Relaxed structures from a DFT study of Ti on Se's site in free-standing monolayer InSe

They can include metastable forms and reference structures, such as a clean host or a free molecule. Learned potentials proposed many of the starting structures, and made any amorphous part.

A slab (In72Se71Ti, charge -1, net moment 1 μB), relaxed in HSE06:
144
Lattice="24.2335 0 0 -12.1167 20.9868 0 0 0 21" pbc="T T F"
Se 20.082 2.296 7.465
Se -0.105 2.392 7.501
Se -2.045 5.945 7.465
Se 16.089 2.333 7.639
Se 18.135 5.853 7.609
Se -4.073 9.385 7.638
Se 0.001 9.371 7.643
Se 6.021 19.798 7.642
Se 12.062 2.336 7.713
Se 2.004 5.826 7.662
Se 14.091 5.844 7.689
Se 4.043 9.307 7.734
Se 12.092 9.341 7.742
Se 16.121 9.359 7.688
Se 2.028 12.83 7.703
Se 6.071 12.817 7.743
Se -6.089 12.871 7.712
Se -2.028 12.856 7.68
Se -4.058 16.346 7.743
Se -0.01 16.329 7.713
Se 4.039 16.313 7.702
Se 8.097 16.328 7.733
Se -2.048 19.826 7.744
Se 1.988 19.813 7.681
Se 10.091 19.834 7.659
Se 8.003 2.339 7.839
Se 6.033 5.778 7.82
Se 10.059 5.831 7.756
Se 8.067 9.311 7.77
Se 10.106 12.841 7.769
Se 14.116 12.857 7.755
Se -8.121 16.384 7.838
Se 12.149 16.37 7.818
Se -6.098 19.844 7.843
Se 3.925 2.333 7.923
Se -10.154 19.918 7.921
In 20.169 0.041 8.847
In 18.174 3.486 8.823
In 22.059 3.587 8.776
In -4.03 7.003 8.823
In -0.049 6.998 8.849
In 16.145 0.006 8.9
In 14.11 3.502 8.932
In 16.145 7.002 8.907
In -2.03 10.5 8.9
In 2.006 10.487 8.947
In 18.158 10.514 8.931
In 0 13.987 8.95
In 2.023 17.492 8.95
In 6.057 17.504 8.946
In 12.112 0.003 8.961
In 24.063 0.224 9.033
In 1.739 3.531 9.036
In 10.071 3.501 9.013
In 3.968 6.965 8.992
In 8.046 6.981 9.035
In 12.095 7 8.981
In 6.039 10.485 9.003
In 10.081 10.502 9.011
In 14.122 10.509 8.98
In -4.044 13.995 8.961
In 4.039 13.991 8.969
In 8.075 14.011 9.003
In 12.113 14.025 9.034
In 16.14 14.012 9.012
In -2.021 17.49 8.987
In 10.089 17.564 8.989
In 5.959 3.468 9.114
In -6.055 17.496 9.051
In -10.122 17.589 9.112
In -4.043 20.98 9.052
In 4.007 0.019 9.153
In -1.748 3.347 11.569
In 18.255 3.491 11.624
In -3.994 6.933 11.623
In 16.189 0.013 11.698
In 20.215 0.039 11.655
In 14.17 3.5 11.729
In -0.023 6.96 11.657
In 16.168 6.988 11.704
In -2.014 10.459 11.698
In 2.009 10.463 11.746
In 18.19 10.464 11.728
In 0.019 13.963 11.749
In 2.054 17.487 11.749
In 6.08 17.514 11.745
In 12.18 -0.002 11.759
In 10.133 3.496 11.807
In 3.954 6.918 11.788
In 8.051 6.976 11.834
In 12.114 6.996 11.78
In 6.035 10.475 11.801
In 10.085 10.5 11.81
In 14.134 10.495 11.779
In -4.006 13.938 11.758
In -8.059 13.961 11.806
In 4.048 13.986 11.767
In 8.082 14.019 11.801
In 12.12 14.023 11.833
In -5.978 17.404 11.844
In -1.974 17.463 11.787
In 10.122 17.599 11.786
In -3.925 20.959 11.845
In -0.104 0.582 11.852
In 1.45 3.297 11.855
In 6.044 3.455 11.923
In -10.068 17.522 11.921
In -7.804 20.829 11.944
Se 16.218 2.35 12.927
Se 20.286 2.378 12.85
Se -2.016 5.733 12.852
Se 18.202 5.814 12.897
Se -4.025 9.267 12.928
Se 12.175 2.327 13.02
Se 1.913 5.766 12.971
Se 14.158 5.83 12.989
Se -0.019 9.289 12.956
Se 4.009 9.287 13.018
Se 12.118 9.327 13.04
Se 16.166 9.309 12.988
Se -6.026 12.778 13.019
Se -1.99 12.772 12.994
Se 2.031 12.8 13.006
Se 6.059 12.825 13.036
Se 0.052 16.293 13.011
Se 4.067 16.326 13.006
Se 8.098 16.368 13.018
Se 2.082 19.822 12.994
Se 6.085 19.857 12.955
Se 10.1 19.943 12.969
Se 8.153 2.315 13.089
Se 6.013 5.829 13.091
Se 10.107 5.831 13.06
Se 8.065 9.326 13.063
Se 10.092 12.836 13.062
Se 14.14 12.816 13.059
Se -3.95 16.236 13.059
Se -8.027 16.267 13.088
Se 12.095 16.362 13.09
Se -1.899 19.787 13.059
Se -5.807 19.676 13.172
Ti 2.059 1.144 13.535
Se 4.375 2.06 13.491
Se -9.695 19.667 13.488

A slab (In72Se71Ti, charge -1, net moment 3 μB), relaxed in HSE06:
144
Lattice="24.2335 0 0 -12.1167 20.9868 0 0 0 21" pbc="T T F"
Se 0.029 2.314 7.642
Se 2.019 5.943 7.643
Se 9.999 19.764 7.643
Se 4.06 2.339 7.68
Se -10.093 19.799 7.682
Se 8.094 2.344 7.832
Se 10.129 5.829 7.839
Se 6.078 5.851 7.783
Se 8.095 9.328 7.805
Se 12.147 9.31 7.847
Se -0.015 9.352 7.805
Se 4.042 9.38 7.767
Se -2.04 12.832 7.832
Se 1.997 12.849 7.807
Se 6.045 12.833 7.781
Se 10.106 12.81 7.805
Se 14.152 12.798 7.839
Se -8.08 16.303 7.832
Se -4.055 16.325 7.831
Se -0.025 16.338 7.828
Se 4.008 16.331 7.807
Se 8.034 16.294 7.767
Se 12.108 16.295 7.784
Se -6.06 19.822 7.788
Se -2.029 19.834 7.831
Se 2.004 19.835 7.832
Se 6.03 19.822 7.804
Se 12.138 2.346 7.866
Se 16.203 2.341 7.877
Se 20.287 2.338 7.893
Se -1.979 5.747 7.895
Se 14.179 5.819 7.877
Se 18.224 5.802 7.885
Se -4.023 9.282 7.877
Se 16.186 9.296 7.878
Se -6.06 12.8 7.866
In 2.025 3.577 8.848
In 12.05 20.941 8.85
In 4.001 0.022 8.957
In 6.02 3.501 8.999
In 4.024 7.027 8.974
In 2.011 10.509 9.045
In 6.066 10.507 9.037
In 8.07 13.977 9.037
In 6.041 17.488 9.045
In 10.063 17.486 8.975
In 14.114 17.519 9
In 8.06 0.006 9.068
In 12.107 0.005 9.097
In 10.108 3.505 9.105
In 14.175 3.487 9.129
In 18.254 3.469 9.142
In -3.975 6.942 9.143
In 0.029 7.008 9.052
In 8.094 7 9.062
In 12.149 6.983 9.109
In 16.21 6.964 9.137
In -6.03 10.465 9.13
In -2.018 10.5 9.092
In 10.114 10.484 9.071
In 14.163 10.472 9.109
In -4.048 13.997 9.097
In -0.019 14.003 9.076
In 4.029 13.997 9.052
In 12.121 13.975 9.063
In 16.154 13.978 9.105
In -6.073 17.501 9.068
In -2.041 17.501 9.085
In 2 17.5 9.076
In 4.035 20.982 9.091
In 8.082 20.956 9.05
In -1.864 3.408 9.214
In 23.832 0.104 11.63
In 1.731 3.79 11.628
In 3.984 0.031 11.764
In 5.953 3.564 11.816
In 4.058 7.076 11.774
In 2.015 10.517 11.848
In 6.073 10.518 11.835
In 8.064 13.966 11.836
In 10.037 17.432 11.775
In 6.037 17.482 11.847
In 14.025 17.547 11.818
In 8.025 0.025 11.868
In 12.091 0.008 11.898
In 18.35 3.448 11.943
In 10.072 3.503 11.909
In 14.187 3.481 11.932
In -3.908 6.868 11.944
In 0.006 7.036 11.864
In 8.095 7.005 11.864
In 12.149 6.979 11.912
In 16.229 6.953 11.94
In -6.019 10.458 11.933
In -2.023 10.507 11.892
In 10.113 10.484 11.874
In 14.167 10.473 11.912
In -4.059 14.01 11.898
In -0.024 14.008 11.878
In 4.027 13.998 11.854
In 12.116 13.971 11.865
In 16.138 14.01 11.909
In -6.107 17.522 11.868
In -2.061 17.513 11.889
In 1.993 17.502 11.878
In 4.027 20.983 11.891
In 8.051 20.961 11.863
In -1.31 3.09 12.006
Se 3.75 2.354 13.043
Se -10.261 20.059 13.044
Se 20.444 2.284 13.081
Se 7.962 2.37 13.096
Se -1.853 5.64 13.085
Se 10.095 5.838 13.148
Se 6.029 5.868 13.082
Se 2.091 5.959 13.086
Se 8.074 9.338 13.112
Se 12.126 9.322 13.148
Se 0.009 9.361 13.128
Se 4.057 9.372 13.085
Se -2.037 12.845 13.146
Se 2.008 12.843 13.112
Se 6.049 12.83 13.108
Se 10.086 12.823 13.113
Se 14.127 12.823 13.149
Se -0.034 16.343 13.131
Se 4.018 16.325 13.112
Se 8.048 16.285 13.085
Se 12.068 16.329 13.083
Se -8.169 16.404 13.096
Se -4.094 16.356 13.137
Se 10.021 19.692 13.089
Se 1.995 19.827 13.145
Se 6.037 19.797 13.126
Se -6.148 19.873 13.097
Se -2.076 19.852 13.137
Se 12.109 2.338 13.152
Se 16.238 2.317 13.151
Se 14.17 5.818 13.175
Se 18.255 5.783 13.195
Se -3.985 9.264 13.152
Se 16.183 9.304 13.175
Se -6.068 12.829 13.152
Ti 1.194 1.643 13.358

A slab (In72Se71Ti, net moment 2 μB), relaxed in HSE06:
144
Lattice="24.2335 0 0 -12.1167 20.9868 0 0 0 21" pbc="T T F"
Se 0.033 2.313 7.646
Se 4.061 2.339 7.695
Se 2.019 5.945 7.654
Se -10.092 19.798 7.696
Se 9.997 19.764 7.654
Se 6.079 5.845 7.804
Se 8.096 9.327 7.821
Se -0.016 9.355 7.815
Se 4.042 9.378 7.781
Se -2.041 12.833 7.846
Se 1.996 12.85 7.82
Se 6.045 12.833 7.795
Se 10.106 12.81 7.821
Se -4.055 16.325 7.844
Se -0.027 16.339 7.842
Se 4.006 16.331 7.82
Se 8.035 16.295 7.782
Se 12.114 16.298 7.805
Se -6.053 19.818 7.793
Se -2.029 19.834 7.844
Se 2.002 19.835 7.846
Se 6.026 19.821 7.815
Se 8.089 2.348 7.852
Se 12.136 2.346 7.88
Se 16.199 2.341 7.89
Se 20.281 2.339 7.918
Se -1.982 5.751 7.918
Se 10.128 5.829 7.855
Se 14.176 5.82 7.892
Se 18.22 5.804 7.897
Se -4.025 9.286 7.889
Se 12.147 9.31 7.862
Se 16.184 9.298 7.892
Se -6.061 12.802 7.88
Se 14.152 12.798 7.855
Se -8.086 16.306 7.852
In 2.019 3.58 8.859
In 12.045 20.946 8.86
In 4.009 0.017 8.957
In 6.016 3.499 9.013
In 4.02 7.027 8.99
In -10.12 17.525 9.013
In 10.061 17.489 8.99
In 8.061 0.004 9.08
In 12.108 0.005 9.111
In 10.11 3.507 9.119
In 14.173 3.487 9.143
In 0.03 7.013 9.063
In 8.096 7.001 9.078
In 12.148 6.984 9.125
In -6.031 10.466 9.143
In -2.019 10.5 9.106
In 2.009 10.51 9.058
In 6.064 10.507 9.051
In 10.114 10.484 9.086
In 14.162 10.472 9.125
In -4.047 13.997 9.111
In -0.019 14.003 9.09
In 4.028 13.997 9.065
In 8.069 13.979 9.051
In 12.121 13.973 9.078
In 16.154 13.976 9.12
In -6.07 17.502 9.08
In -2.041 17.501 9.099
In 1.999 17.5 9.09
In 6.039 17.49 9.058
In 4.034 20.983 9.106
In 8.078 20.952 9.064
In -1.856 3.403 9.223
In 18.246 3.473 9.158
In -3.982 6.947 9.158
In 16.208 6.965 9.152
In 23.828 0.104 11.641
In 1.727 3.797 11.641
In 4.001 0.022 11.756
In 5.974 3.566 11.823
In 4.055 7.078 11.787
In 6.07 10.518 11.847
In 8.062 13.968 11.847
In 10.034 17.434 11.788
In 14.035 17.528 11.823
In 8.029 0.021 11.878
In 12.091 0.008 11.91
In 10.074 3.507 11.919
In 14.183 3.483 11.944
In 0.009 7.036 11.874
In 8.095 7.003 11.877
In 12.148 6.981 11.925
In -6.022 10.461 11.944
In -2.023 10.507 11.904
In 2.012 10.517 11.859
In 10.114 10.484 11.885
In 14.165 10.474 11.925
In -4.059 14.009 11.91
In -0.024 14.009 11.89
In 4.027 13.998 11.865
In 12.119 13.973 11.877
In 16.136 14.007 11.919
In -6.101 17.52 11.878
In -2.059 17.512 11.899
In 1.992 17.502 11.89
In 6.035 17.483 11.859
In 4.025 20.984 11.904
In 8.047 20.959 11.874
In -1.326 3.097 12.025
In 18.336 3.453 11.958
In -3.92 6.879 11.958
In 16.226 6.955 11.953
Se 3.776 2.349 13.029
Se -10.244 20.04 13.029
Se 20.434 2.285 13.09
Se 7.967 2.367 13.111
Se -1.859 5.646 13.09
Se 6.026 5.862 13.095
Se 2.092 5.959 13.103
Se 8.074 9.335 13.122
Se 0.009 9.36 13.141
Se 4.055 9.372 13.097
Se 2.007 12.843 13.124
Se 6.049 12.831 13.12
Se 10.089 12.825 13.122
Se -0.035 16.343 13.144
Se 4.017 16.324 13.124
Se 8.047 16.286 13.098
Se 12.073 16.335 13.095
Se -8.163 16.402 13.111
Se -4.092 16.356 13.149
Se 10.022 19.693 13.103
Se 6.035 19.797 13.141
Se -6.145 19.871 13.107
Se -2.075 19.851 13.149
Se 12.103 2.339 13.164
Se 16.228 2.317 13.168
Se 10.094 5.839 13.164
Se 14.167 5.819 13.189
Se 18.249 5.787 13.213
Se -3.99 9.272 13.168
Se 12.124 9.323 13.163
Se 16.18 9.306 13.189
Se -6.071 12.834 13.164
Se -2.037 12.846 13.158
Se 14.126 12.823 13.164
Se 1.992 19.826 13.158
Ti 1.214 1.631 13.354

A slab (In72Se71Ti, charge -2), relaxed in HSE06:
144
Lattice="24.2335 0 0 -12.1167 20.9868 0 0 0 21" pbc="T T F"
Se 20.102 2.295 7.308
Se -0.089 2.385 7.307
Se -2.035 5.927 7.305
Se 18.144 5.848 7.449
Se -6.008 19.791 7.447
Se 12.06 2.342 7.537
Se 16.097 2.333 7.478
Se 2.015 5.841 7.467
Se 14.097 5.845 7.525
Se -4.07 9.376 7.48
Se 0 9.368 7.478
Se 16.123 9.356 7.527
Se -2.033 12.849 7.51
Se 2.027 12.83 7.531
Se -6.097 12.871 7.542
Se -4.053 16.326 7.528
Se -0.006 16.325 7.523
Se 4.039 16.315 7.532
Se -2.029 19.83 7.526
Se 1.992 19.819 7.509
Se 6.024 19.8 7.48
Se 10.09 19.824 7.482
Se 3.965 2.382 7.583
Se 10.061 5.838 7.58
Se 4.047 9.313 7.563
Se 8.066 9.314 7.602
Se 12.093 9.344 7.579
Se 6.072 12.821 7.581
Se 10.107 12.849 7.606
Se 14.111 12.857 7.586
Se 8.098 16.328 7.569
Se -10.176 19.868 7.604
Se 7.967 2.374 7.692
Se 6.033 5.753 7.706
Se -8.175 16.402 7.705
Se 12.176 16.392 7.722
In 22.105 3.562 8.639
In 16.147 0.003 8.737
In 20.188 0.036 8.683
In 18.192 3.478 8.662
In -4.012 6.989 8.663
In -0.033 6.982 8.676
In 16.153 6.998 8.744
In -2.026 10.498 8.738
In -8.046 20.979 8.713
In 12.1 0.003 8.78
In -0.111 0.198 8.833
In 1.802 3.502 8.817
In 10.058 3.503 8.838
In 14.107 3.498 8.762
In 3.963 6.966 8.827
In 12.092 6.998 8.813
In -6.072 10.518 8.766
In 2.008 10.485 8.776
In 6.039 10.485 8.838
In 10.079 10.507 8.844
In 14.124 10.516 8.816
In -4.05 14.003 8.784
In -0.006 13.99 8.771
In 4.035 13.993 8.8
In 8.077 14.016 8.842
In 16.132 14.024 8.846
In -6.054 17.526 8.811
In -2.032 17.496 8.773
In 2.017 17.493 8.771
In 6.059 17.504 8.78
In 10.086 17.574 8.839
In -4.068 20.965 8.806
In 8.048 6.981 8.874
In 12.117 14.03 8.882
In 5.888 3.429 9.024
In -10.119 17.68 9.046
In -1.652 3.267 11.44
In 3.98 0.039 11.518
In 16.179 0.009 11.535
In 20.244 0.035 11.49
In 18.277 3.477 11.462
In -3.965 6.907 11.463
In -0.003 6.922 11.483
In 16.179 6.982 11.54
In -2.014 10.461 11.535
In 12.127 0 11.579
In 10.109 3.495 11.628
In 14.165 3.492 11.559
In 3.96 6.921 11.623
In 12.111 6.991 11.612
In -6.036 10.467 11.563
In 2.004 10.463 11.575
In 6.032 10.475 11.637
In 10.082 10.503 11.643
In 14.138 10.502 11.615
In -8.068 13.982 11.636
In -4.032 13.979 11.582
In 0.002 13.976 11.57
In 4.035 13.991 11.598
In 8.08 14.024 11.641
In -6.038 17.508 11.607
In -2.012 17.483 11.575
In 2.031 17.493 11.57
In 6.073 17.514 11.579
In 10.12 17.598 11.635
In -4.049 20.959 11.603
In 0.049 0.494 11.686
In 1.657 3.201 11.671
In 8.053 6.977 11.667
In 12.121 14.025 11.676
In 5.91 3.397 11.88
In -10.084 17.674 11.903
Se 20.305 2.37 12.688
Se -1.989 5.697 12.682
Se 18.214 5.806 12.732
Se 12.161 2.328 12.841
Se 16.219 2.35 12.757
Se 1.935 5.726 12.782
Se 14.161 5.826 12.817
Se -4.02 9.255 12.758
Se -0.017 9.272 12.776
Se 16.171 9.306 12.819
Se -6.03 12.785 12.845
Se -2.011 12.792 12.812
Se 2.012 12.808 12.83
Se -4.009 16.302 12.839
Se 0.015 16.312 12.818
Se 4.045 16.334 12.831
Se -6.062 19.822 12.816
Se -1.99 19.805 12.836
Se 2.046 19.828 12.811
Se 6.085 19.859 12.781
Se 10.132 19.949 12.791
Se 8.139 2.299 12.879
Se 10.109 5.829 12.894
Se 6.023 5.853 12.919
Se 4.003 9.298 12.855
Se 8.066 9.333 12.897
Se 12.119 9.326 12.868
Se 6.047 12.83 12.867
Se 10.086 12.833 12.901
Se 14.143 12.815 12.9
Se -8.015 16.285 12.889
Se 12.076 16.344 12.931
Se 8.081 16.368 12.861
Ti 2.28 1.006 13.314
Se 4.396 2.198 13.665
Se -9.809 19.578 13.695

A slab (In72Se71Ti, charge -2, net moment 4 μB), relaxed in HSE06:
144
Lattice="24.2335 0 0 -12.1167 20.9868 0 0 0 21" pbc="T T F"
Se 9.9 19.684 7.541
Se -9.867 19.734 7.731
Se 0.037 2.449 7.81
Se 8.097 2.338 8.022
Se 12.131 2.331 8.028
Se 16.156 2.318 8.043
Se 20.199 2.362 7.983
Se 6.061 5.834 8.032
Se 10.108 5.841 8.032
Se 14.149 5.835 8.037
Se 18.186 5.837 8.03
Se -2.004 5.868 7.955
Se 0.012 9.318 8.041
Se 8.084 9.336 8.042
Se 12.127 9.341 8.038
Se 16.163 9.34 8.043
Se -6.052 12.825 8.045
Se -2.013 12.817 8.042
Se 2.024 12.814 8.047
Se 6.053 12.81 8.039
Se 10.102 12.838 8.028
Se 14.144 12.84 8.032
Se -8.063 16.322 8.049
Se -4.021 16.317 8.028
Se 0.008 16.316 8.048
Se 4.039 16.322 8.048
Se 8.043 16.301 8.042
Se 12.137 16.35 8.022
Se -6.024 19.833 8.037
Se -1.994 19.817 8.035
Se 4.016 2.363 8.054
Se 2.016 5.757 8.083
Se -4.036 9.324 8.052
Se 4.039 9.302 8.054
Se 2.049 19.82 8.062
Se 6.105 19.849 8.059
In 12.127 20.882 8.527
In 10.081 17.611 9.149
In 20.4 0.057 9.249
In 4.031 0.035 9.263
In 8.1 0.014 9.286
In 12.137 0.002 9.29
In -1.961 3.512 9.329
In 6.041 3.487 9.278
In 10.106 3.499 9.276
In 14.153 3.493 9.286
In 18.212 3.482 9.269
In 0.003 6.948 9.287
In 3.999 6.942 9.302
In -3.981 6.956 9.28
In 8.068 6.99 9.285
In 12.128 7.001 9.284
In 16.183 6.994 9.286
In -6.04 10.491 9.302
In -2.001 10.471 9.294
In 2.018 10.469 9.301
In 6.045 10.477 9.299
In 10.101 10.508 9.286
In 14.147 10.511 9.29
In -8.067 14.001 9.297
In -4.027 13.991 9.291
In 0.005 13.979 9.296
In 4.04 13.988 9.293
In 8.07 13.986 9.29
In 12.121 14.025 9.271
In -6.039 17.505 9.28
In -2.013 17.489 9.291
In 2.027 17.487 9.303
In 6.056 17.533 9.29
In -10.082 17.582 9.25
In 4.098 20.98 9.315
In 1.933 3.409 9.544
In 23.089 0.43 10.957
In 10.107 17.639 11.986
In 8.077 0.018 12.084
In 12.107 0.001 12.088
In 3.99 0.079 12.084
In 6.083 3.498 12.073
In 10.122 3.502 12.073
In 14.147 3.497 12.083
In 18.186 3.488 12.064
In -3.95 6.884 12.084
In 0.001 6.888 12.093
In 4.001 6.916 12.1
In 8.077 7.001 12.083
In 12.132 7.009 12.081
In 16.184 6.999 12.083
In 2.01 10.443 12.1
In -6.034 10.483 12.1
In -2.005 10.451 12.092
In 6.046 10.483 12.097
In 10.103 10.52 12.085
In 14.148 10.524 12.089
In -8.087 14.042 12.091
In -4.036 13.989 12.09
In -0.004 13.966 12.096
In 4.027 13.968 12.092
In 8.079 14.014 12.083
In 12.117 14.044 12.065
In -6.062 17.518 12.073
In -2.029 17.485 12.091
In 2.01 17.475 12.103
In 6.02 17.497 12.09
In -10.159 17.706 12.067
In 4.024 20.974 12.117
In 7.892 20.975 12.101
In -1.688 3.098 12.205
In 1.654 3.15 12.514
Se 8.133 2.344 13.336
Se 12.13 2.335 13.341
Se 16.144 2.336 13.341
Se 20.144 2.314 13.313
Se -1.979 5.671 13.32
Se 6.086 5.833 13.343
Se 10.115 5.842 13.327
Se 14.148 5.84 13.33
Se 18.185 5.824 13.328
Se -4.026 9.273 13.321
Se -0.004 9.273 13.338
Se 4.045 9.297 13.339
Se 8.094 9.341 13.336
Se 12.126 9.348 13.333
Se 16.156 9.339 13.341
Se -6.069 12.839 13.337
Se -2.027 12.802 13.341
Se 2.013 12.794 13.345
Se 6.066 12.83 13.342
Se 10.111 12.858 13.332
Se 14.126 12.864 13.336
Se -4.052 16.321 13.339
Se -0.015 16.303 13.346
Se -8.135 16.404 13.279
Se 8.115 16.379 13.262
Se 12.087 16.407 13.251
Se -6.063 19.839 13.302
Se -2.024 19.816 13.34
Se 10.092 19.934 13.295
Ti 0.071 0.844 13.364
Se 4.172 2.337 13.378
Se 2.015 5.771 13.355
Se 4.02 16.289 13.352
Se 1.985 19.807 13.354
Se -10.142 19.992 13.363
Se 5.939 19.747 13.459

A slab (In72Se71Ti, charge -1, net moment 3 μB), relaxed in HSE06:
144
Lattice="24.2335 0 0 -12.1167 20.9868 0 0 0 21" pbc="T T F"
Se 9.926 19.746 7.627
Se 0.03 2.47 7.715
Se -9.87 19.73 7.695
Se 20.179 2.366 7.949
Se -2.021 5.861 7.92
Se 8.094 2.337 7.984
Se 12.117 2.334 7.995
Se 16.134 2.331 7.988
Se 4.036 2.354 7.974
Se 2.017 5.785 8.011
Se 6.062 5.84 7.99
Se 10.1 5.846 8.003
Se 14.135 5.845 8.006
Se 18.17 5.852 7.988
Se -4.043 9.323 8.024
Se 0.005 9.321 7.998
Se 4.039 9.312 8.02
Se 8.08 9.344 8.017
Se 12.118 9.349 8.016
Se 16.153 9.348 8.018
Se -6.055 12.822 8.021
Se -2.017 12.813 8.012
Se 2.02 12.812 8.013
Se 6.056 12.819 8.017
Se 10.099 12.845 8.008
Se 14.138 12.846 8.013
Se -8.06 16.315 8.016
Se -4.022 16.309 7.997
Se 0.002 16.309 8.012
Se 4.027 16.313 8
Se 8.058 16.316 8.011
Se 12.129 16.356 7.992
Se -6.009 19.818 7.98
Se -2 19.812 7.997
Se 2.019 19.815 8.008
Se 6.039 19.83 7.98
In -12.041 20.938 8.537
In 10.087 17.598 9.143
In 4.061 0.024 9.19
In 8.102 0.011 9.246
In 20.26 0.038 9.17
In -1.961 3.505 9.239
In 6.047 3.495 9.228
In 10.096 3.505 9.246
In 14.133 3.504 9.249
In 18.175 3.503 9.216
In -4 6.962 9.245
In -0.006 6.958 9.231
In -6.033 17.499 9.244
In 6.039 17.515 9.235
In -10.076 17.566 9.204
In 12.122 0.004 9.254
In 16.162 0.005 9.251
In 4.008 6.954 9.257
In 8.066 6.998 9.255
In 12.116 7.009 9.259
In 16.164 7.005 9.256
In -6.048 10.49 9.279
In -2.006 10.472 9.263
In 2.013 10.47 9.265
In 6.044 10.484 9.273
In 10.095 10.513 9.266
In 14.137 10.515 9.269
In -8.068 13.996 9.274
In -4.028 13.985 9.266
In 0.002 13.975 9.266
In 4.032 13.985 9.262
In 8.07 13.996 9.266
In 12.117 14.026 9.25
In -2.014 17.485 9.258
In 2.018 17.485 9.26
In 1.96 3.433 9.371
In 23.047 0.546 10.904
In 8.081 0.014 12.044
In 20.044 0.028 12.027
In 4.033 0.062 12.007
In 6.063 3.504 12.024
In 10.101 3.506 12.044
In 14.127 3.506 12.047
In 18.149 3.513 12.01
In -3.971 6.885 12.049
In -0.002 6.888 12.034
In 12.116 14.041 12.047
In -6.054 17.512 12.038
In 6.03 17.494 12.031
In 10.142 17.64 11.97
In -10.149 17.663 12.018
In 12.104 0.003 12.053
In 16.124 0.005 12.052
In -1.757 3.165 12.113
In 3.987 6.896 12.054
In 8.067 7.003 12.054
In 12.117 7.014 12.057
In 16.165 7.008 12.054
In -2.005 10.446 12.061
In 2.006 10.44 12.064
In -6.04 10.479 12.077
In 6.039 10.479 12.073
In 10.094 10.522 12.065
In 14.138 10.524 12.068
In -8.086 14.034 12.07
In -4.034 13.982 12.065
In -0.003 13.963 12.065
In 4.027 13.972 12.061
In 8.084 14.028 12.061
In -2.025 17.483 12.059
In 2.012 17.478 12.06
In 1.664 3.111 12.255
Se 20.14 2.338 13.243
Se 1.985 5.672 13.244
Se 8.13 16.414 13.233
Se 12.104 16.413 13.247
Se 10.156 20.01 13.238
Se 4.098 2.337 13.281
Se 8.097 2.342 13.294
Se 12.115 2.337 13.305
Se 16.137 2.34 13.296
Se -1.976 5.656 13.278
Se 6.067 5.824 13.305
Se 10.1 5.841 13.301
Se 14.136 5.842 13.302
Se 18.172 5.826 13.297
Se -4.025 9.26 13.291
Se -0.003 9.251 13.299
Se 4.029 9.271 13.3
Se 8.084 9.34 13.314
Se 16.149 9.34 13.319
Se 12.116 9.351 13.313
Se -6.067 12.834 13.314
Se -2.023 12.793 13.313
Se 2.016 12.79 13.312
Se 6.067 12.837 13.311
Se 10.107 12.866 13.314
Se 14.123 12.867 13.317
Se -4.049 16.32 13.309
Se -0.007 16.305 13.31
Se 4.035 16.307 13.31
Se -8.132 16.409 13.254
Se -6.065 19.838 13.268
Se -2.025 19.817 13.305
Se 1.998 19.813 13.31
Se 5.987 19.788 13.343
Se -10.157 20.01 13.251
Ti 0.087 0.829 13.373
